We ran DFT-HSE06 on the (100) surface plane of Rb₂MgCl₂I₂ (space group I4/mmm, No. 139) (7.6-Å-thick slab) and found that its E_vac − E_CBM is 1.88 eV.